MnPdF6 [R-3] was studied in r²SCAN+U, where its net magnetic moment μ equals 0.00 μB per atom. Mobile electrons in Ca₄BiSbS [I4mm, no. 107] was studied in HSE06 with spin–orbit coupling, where its S at carrier concentration 1e+18 cm⁻³ and T = 900 K equals -589 μV K⁻¹, its S at carrier concentration 1e+19 cm⁻³ and T = 900 K equals -400 μV K⁻¹, its S at carrier concentration 1e+20 cm⁻³ and T = 900 K equals -225 μV K⁻¹ and its S at carrier concentration 1e+21 cm⁻³ and T = 900 K equals -101 μV K⁻¹. A substitutional tin impurity at the bismuth site in α-Bi₂O₂(SeO₃) [Aem2, no. 39] (4c site (0.38, 0.25, 0.47), most favorable growth conditions for this defect) was studied in r²SCAN+rVV10 with HSE06 band edges, where its formation energy E_f of the defect with charge +1 for a Fermi level at the top of the valence band equals -0.59 eV. TlNdP₄O₁₂ [P2₁/c, no. 14] was studied in HSE06 hybrid DFT (remark: 4f levels left out), where its calculated band gap with SOC equals 6.27 eV and its calculated lowest direct bandgap including spin-orbit interaction equals 6.35 eV. Within r²SCAN shifted to the HSE06 gap, SrRuTeO₆ [P312, no. 149] is found to have an α_dir(589 nm) of 20 per μm. Mobile electrons in Mg₂TeS [I4̄2d, no. 122] was studied in HSE06 with spin–orbit coupling, where its S at carrier concentration 1e+18 cm⁻³ and T = 900 K equals -516 μV K⁻¹, its S at carrier concentration 1e+19 cm⁻³ and T = 900 K equals -327 μV K⁻¹ and its S at carrier concentration 1e+20 cm⁻³ and T = 900 K equals -186 μV K⁻¹. Within r²SCAN with HSE06 band edges, Nb on Hf's site in Y4Hf3O12 [P-1] (site 2i at 0.49 0.99 0.75) is found to have a number of unpaired electrons (q = -2) of 1. Within r²SCAN with spin–orbit coupling, TiCoRh₄Zn₂ [P4/mmm, no. 123] is found to have a magnetocrystalline anisotropy K of 0.79 MJ/m³ and a magnetocrystalline anisotropy energy of 0.53 meV per magnetic atom. SnS monolayer contacted by 1T-TaS₂ was studied in r²SCAN+rVV10, where its vacuum level (VL) shift due to the added sheet equals -0.569 eV. Within r²SCAN+rVV10, AcSbS [P4/nmm] is found to have a visible transmittance T_vis at a film thickness of 10 nm of 59 %. Iridium-193 Mössbauer spectra of Sc₂Ir₃Ge [R3̄m, no. 166] was studied in r2SCAN meta-GGA, where its ΔEQ(Ir) equals 4.27 mm/s, its principal EFG component Vzz at the Ir site equals 24.0 ×10²¹ V/m² and its asymmetry parameter of the electric field gradient at Ir equals 0.99. Within r2SCAN meta-GGA, Ni₂In deposited on CdSe(101̄0) is found to have a γ_int of 0.50 J/m2. A substitutional molybdenum impurity at the vanadium site in LiVO₂(TeO₃) [P2₁2₁2₁, no. 19] was studied in r²SCAN with HSE06 band edges (remark: further charges may be stable), where its luminescence peak if a centre of charge 0 captures a hole radiatively equals 1.63 eV. a-Ga₀.₁₁Sb₀.₀₇Se₀.₈₂ was studied in r2SCAN meta-GGA, where its low-frequency dielectric constant equals 13.123. Within r2SCAN meta-GGA, C15 MgCu₂ is found to have an elastic stiffness constant C33 of 145 GPa, an elastic stiffness constant C44 of 48.2 GPa and an elastic stiffness constant C66 of 48.2 GPa. In the lab, it shows a C44 of 42.3 GPa. Within r²SCAN+rVV10, gold-197 Mössbauer spectra of Au₂SnS₃ [Cmc2₁, no. 36] is found to have a ΔEQ(Au) of -5.15 mm/s, a principal EFG component Vzz at the Au site of -47.9 ×10²¹ V/m² and an asymmetry parameter of the electric field gradient at Au of 0.29. Iridium-193 Mössbauer spectra of TaMn₄Ir [F4̄3m, no. 216] was studied in r2SCAN meta-GGA, where its ΔEQ(Ir) equals -0.51 mm/s, its principal EFG component Vzz at the Ir site equals -3.31 ×10²¹ V/m² and its asymmetry parameter of the electric field gradient at Ir equals 0.00. Valence-band holes in Cd₅Te₄Se [P3m1, no. 156] was studied in r²SCAN with spin–orbit coupling (remark: The undoped crystal's own electrons and holes change the coefficient by 10 μV/K or more up to 10¹⁹ per cm³ at 900 K, and the second set's often at heavier doping and lower temperature too. Those values hang on the gap, and on giving electrons and holes the same relaxation time. r2SCAN usually makes a gap too narrow. HSE06 gives these bands a gap of 0.89 eV), where its maximum PF/τ at room temperature with a Seebeck coefficient of at least 100 μV/K in magnitude equals 1.2 ×10¹⁰ W/(m K² s) and its maximum PF/τ at 600 K with a Seebeck coefficient of at least 100 μV/K in magnitude equals 9.3 ×10¹⁰ W/(m K² s). Within r2SCAN meta-GGA, Ir₂ZrIn [Pmmm, no. 47] is found to have a principal EFG component Vzz at the Ir site of 9.91 ×10²¹ V/m², an asymmetry parameter of the electric field gradient at Ir of 0.80, an unsigned quadrupole coupling constant (QCC) of Ir of 195 MHz and a highest ν_NQR(Ir) of 108 MHz. Within r²SCAN with spin–orbit coupling, orthorhombic silicon phosphide is found to have an a-axis Seebeck coefficient αa (undoped, T = 600 K) of -886 μV K⁻¹, an undoped thermopower at 600 K with ∇T along b of -1075 μV K⁻¹ and an intrinsic c-axis thermopower at 600 K of 305 μV K⁻¹. Within r²SCAN+rVV10, Ce₃Au₃Bi₄ [I4̄3d, no. 220] (at a temperature of 300 K) is found to have a percentage contribution of four-phonon processes to the scattering of heat-carrying phonons of 5 and a coherence contribution to lattice thermal conductivity in percent of 9. The 197Au Mössbauer spectrum of La2CoAu [Amm2] was studied in r2SCAN meta-GGA, where its ΔEQ(Au) equals 1.90 mm/s, its principal EFG component Vzz at the Au site equals 15.6 ×10²¹ V/m² and its asymmetry parameter of the electric field gradient at Au equals 0.97. Within HSE06 hybrid DFT, PrTeCl [P4/nmm, no. 129] is found to have an a-axis Seebeck coefficient αa (undoped, T = 600 K) of 28 μV K⁻¹ and an a-axis Seebeck coefficient αa (undoped, T = 900 K) of -24 μV K⁻¹. Within r²SCAN with HSE06 band edges, antisite barium on the lanthanum sublattice in BaLa₂O₄ [Fd3̄m, no. 227] (at the allowed chemical potentials that minimize its formation energy) (remark: further charges may be stable) is found to have a formation energy (EF = Eg/2) of -0.23 eV. CoMnSe₄ [P2/m, no. 10] was studied in r²SCAN with spin–orbit coupling, where its magnetocrystalline anisotropy K equals 0.28 MJ/m³, its magnetocrystalline anisotropy energy equals 0.20 meV per magnetic atom, its μ₀H_K equals 2.7 T, its magnetic hardness parameter √(K/(μ₀M_s²)) equals 2.26 and its theoretical maximum energy product equals 14 kJ/m³. Within r2SCAN meta-GGA, Sc₃Zr₂ [R3̄m, no. 166] is found to have an asymmetry parameter of the electric field gradient at Zr of 0.00. InAl₂N₃ [Cc, no. 9] was studied in r2SCAN meta-GGA (remark: signs depend on the cell's orientation), where its electro-optical coefficient r42 equals 0.20 pm/V and its electro-optical coefficient r51 equals 0.19 pm/V. Within r²SCAN+U with HSE06's shift, a-Al₀.₃₇Si₀.₃₄La₀.₂₉O₁.₆₇ (remark: a learned potential made the glass) is found to have a calculated Eg (Tauc) of 6.127 eV and a n at 633 nm of 1.747. ScAu2Al2 [I4/mmm] was studied in r2SCAN meta-GGA, where its principal EFG component Vzz at the Au site equals -20.0 ×10²¹ V/m² and its asymmetry parameter of the electric field gradient at Au equals 0.00. Within r²SCAN with HSE06 band edges, a substitutional barium impurity at the strontium site in celestite (strontium sulfate) is found to have an ε(−2/0) − Ev of 6.31 eV and an Ec − ε(−2/0) of 1.78 eV. Within r²SCAN with HSE06 band edges, La on Ba's site in BaMoO3(SeO3) [P21/c] (in the growth that favours it most) (remark: further charges may be stable) is found to have a formation energy (EF = Eg/2) of 0.94 eV. Within r²SCAN+rVV10, AuSnPSe₃ [P1̄, no. 2] is found to have a principal EFG component Vzz at the Au site of -33.0 ×10²¹ V/m², an asymmetry parameter of the electric field gradient at Au of 0.21, an unsigned quadrupole coupling constant (QCC) of Au of 436 MHz and a highest ν_NQR(Au) of 220 MHz.